DFT results

Q: What does transition-state theory on rev-vdW-DF2//r2SCAN+rVV10 (no better than guessing on published processes) give for the initial uptake of MoOCl4 after the inhibitor aniline (100 Pa; a full layer wherever it stays) on bare W(110) versus amorphous SiO2 with 4.1 OH per nm² (precursor at 10 Pa) (remark: this method missed its lab check on sticking probabilities; first steps on ideal surfaces, not a film's selectivity; one patch of a glass that a learned potential made; the slab has a lower form; this approach missed its lab check on selectivity; uptake on W(110) may be too high)?
A: The log10 of the relative uptake rate on W(110) versus SiO2 at 250 °C is 2.3, the log10 of the relative uptake rate on W(110) versus SiO2 at 400 °C is 2.9 and the log10 of the relative uptake rate on W(110) versus SiO2 at 550 °C is 3.2.